PBEsol predicts that Si: silicon with 2 P added and 3 Si removed, structure 08a098 has an energy from the start of 0.96 eV.